r²SCAN+rVV10 with HSE06 band edges run on P63/mmc AuSn(10-10) on P21/c La2SiO5(010) (remark: this method failed a lab check: a barrier's change between two metals on one substrate) finished: electron injection barrier = 2.48 eV, hole injection barrier = 3.77 eV
r²SCAN+rVV10 with HSE06 band edges run on vertical CaI2/MoSi2N4 heterostructure of monolayers (remark: this method failed a lab check: barrier for holes) finished: valence-band edge of MoSi2N4 above that of CaI2 = 1.12 eV
r²SCAN+rVV10 run on Im-3m Ta(100) on Pmc21 AlInN2(010) [wurtzite (10-10)] (remark: this method failed a lab check: work of separation) finished: work of separation W_sep = 3.17 J m-2
r²SCAN run on Mg1 O2 Sr1 (No. 152) finished: crystal density = 3.91 g/cm3, formation energy ΔEcp relative to the most competing phases = 127 meV per atom, E_coh per atom = 5.14 eV per atom
r²SCAN+rVV10 run on Ru5Si3(100) (Pbam)/Na2Se(111) (Fm-3m) interface finished: shortest nearest-neighbour distance across the interface = 2.56 Å, interface dipole barrier = 2.26 eV
r²SCAN+rVV10 with HSE06 band edges run on In2S3(001) (I4_1/amd)/NaCl(100) (Fm-3m) finished: valence-band edge of In2S3 above that of NaCl = 1.77 eV, conduction-band edge of In2S3 above that of NaCl = -2.98 eV
r²SCAN+rVV10 with HSE06 band edges run on vertical W0.25Mo0.75Te2/MoS2 heterostructure of monolayers (remark: this method failed a lab check: barrier for holes) finished: valence-band edge of MoS2 above that of W0.25Mo0.75Te2 = -1.18 eV
r²SCAN+rVV10 with HSE06 band edges run on Mg3BN3(10-12) (P6_3/mmc)/HfO2(001) (P4_2/nmc), coincidence cell 2 finished: valence-band edge of Mg3BN3 above that of HfO2 = 2.63 eV, conduction-band edge of Mg3BN3 above that of HfO2 = -1.10 eV
r²SCAN+rVV10 with HSE06 band edges run on LaSe(100) (Fm-3m)/InP(110) (F-43m) interface (remark: this method failed a lab check: a barrier's change between two metals on one substrate) finished: electron injection barrier = 0.161 eV, hole injection barrier = 1.22 eV
r²SCAN+rVV10 with HSE06 band edges run on MgB2(10-11) (P6/mmm)/PdSe2(001) (Pbca) interface (remark: this method failed a lab check: a barrier's change between two metals on one substrate) finished: hole injection barrier = 0.274 eV
r²SCAN+rVV10 run on Ti2AlN(0001) (P6_3/mmc)/ZrSi2(010) (Cmcm) interface, coincidence cell 2 finished: work of separation W_sep = 5.59 J m-2, shortest nearest-neighbour distance across the interface = 2.57 Å, contact potential = -0.568 eV
r²SCAN+rVV10 run on L21 Co2TaGa, partner: Zn(0001), face: (1 1 0) finished: work of adhesion to Zn(0001) (r2SCAN+rVV10) = 3.26 J m-2
r²SCAN+rVV10 run on Fm-3m TiN(100) on I4/mmm Ba2ZrS4(001) (remark: this method failed a lab check: work of separation) finished: work of separation W_sep = 0.746 J m-2
r²SCAN+rVV10 with HSE06 band edges run on Bi2Se3(0001) (R-3m)/SrF2(111) (Fm-3m) finished: valence-band edge of Bi2Se3 above that of SrF2 = 3.47 eV, conduction-band edge of Bi2Se3 above that of SrF2 = -5.38 eV
r²SCAN+rVV10 run on Bi2O2Te(101) (I4/mmm)/ZrSiO4(100) (I4_1/amd) interface finished: work of separation W_sep = 0.573 J m-2, shortest nearest-neighbour distance across the interface = 1.98 Å, interface dipole barrier = -1.36 eV
r²SCAN+rVV10 with HSE06 band edges run on BaSiO3(001) (P2_12_12_1)/Al2O3(0001) (R-3c) finished: valence-band edge of BaSiO3 above that of Al2O3 = 0.228 eV, conduction-band edge of BaSiO3 above that of Al2O3 = -1.51 eV
r²SCAN run on Y4AlN3 (P63/mmc) finished: B0 = 120 GPa
r²SCAN+rVV10 with HSE06 band edges run on Cu(111) (Fm-3m)/Li2AgSb(110) (F-43m) interface (remark: this method failed a lab check: a barrier's change between two metals on one substrate) finished: electron injection barrier = 0.716 eV, hole injection barrier = -0.0512 eV
r²SCAN+rVV10 with HSE06 band edges run on CsBr(100) (Pm-3m)/MgO(100) (Fm-3m) finished: valence-band edge of CsBr above that of MgO = -1.59 eV, conduction-band edge of CsBr above that of MgO = -2.72 eV
r²SCAN+rVV10 run on ThS2(001) (Pnma)/ThSe2(001) (Pnma) interface finished: work of separation W_sep = 1.64 J m-2, shortest nearest-neighbour distance across the interface = 2.81 Å, interface dipole barrier = -0.278 eV
r²SCAN+rVV10 run on SrMg(110) (Pm-3m)/ZrO2(110) (Pca2_1) interface finished: shortest nearest-neighbour distance across the interface = 1.95 Å, interface dipole barrier = 0.594 eV
r²SCAN run on Ca1 Cu6 Ge2 (No. 123) finished: shear modulus = 45 GPa, modulus of elasticity in tension = 119 GPa
r²SCAN+rVV10 run on ZnS(100) (F-43m)/Bi2MoO6(100) (Pca2_1) interface finished: work of separation W_sep = 1.14 J m-2, shortest nearest-neighbour distance across the interface = 1.95 Å, interface dipole barrier = 1.19 eV
r²SCAN+rVV10 with HSE06 band edges run on LaAlO3(110) (Pm-3m)/CdZnTe2(100) (P-4m2) [zincblende (110)], coincidence cell 3 finished: valence-band edge of LaAlO3 above that of CdZnTe2 = -2.41 eV, conduction-band edge of LaAlO3 above that of CdZnTe2 = 0.928 eV
r²SCAN+rVV10 run on Pd3Te2(110) (Cmcm)/La2O3(0001) (P-3m1) interface finished: shortest nearest-neighbour distance across the interface = 2.21 Å, interface dipole barrier = 0.937 eV
r²SCAN+rVV10 run on F-43m SiGe(110) on Fm-3m Ar(100) finished: work of separation W_sep = 0.0410 J m-2, shortest nearest-neighbour distance across the interface = 3.69 Å, interface dipole barrier = 0.255 eV
r²SCAN+rVV10 with HSE06 band edges run on XeIF7(001) (I4/m)/Ca2ZnN2(001) (I4/mmm) finished: valence-band edge of XeIF7 above that of Ca2ZnN2 = -1.53 eV, conduction-band edge of XeIF7 above that of Ca2ZnN2 = 1.57 eV
r²SCAN+rVV10 with HSE06 band edges run on Ag(111)/YAlO3(001) interface finished: electron injection barrier = 3.51 eV
r²SCAN+rVV10 run on MnPt(101) (P4/mmm)/Sr3V2O8(0001) (R-3m) interface finished: shortest nearest-neighbour distance across the interface = 2.25 Å, interface dipole barrier = 3.89 eV
r²SCAN+rVV10 with HSE06 band edges run on Al5C3N(0001) (P6_3/mmc)/SrBiO3(011) (P2_1/c) finished: valence-band edge of Al5C3N above that of SrBiO3 = -0.149 eV, conduction-band edge of Al5C3N above that of SrBiO3 = 1.06 eV
r²SCAN+rVV10 with HSE06 band edges run on Mo(110)/anatase-type TiO2(001) interface finished: electron injection barrier = 0.102 eV
r²SCAN+rVV10 with HSE06 band edges run on P6/mmm YCo5(0001) on Fm-3m Mg2Si(111) (remark: this method failed a lab check: a barrier's change between two metals on one substrate) finished: electron injection barrier = 0.114 eV, hole injection barrier = 0.424 eV